DFT results

CaCl2, (001) film, about 10 Å thick
functional: DFT (PBEsol)
ionization energy: 6.78 eV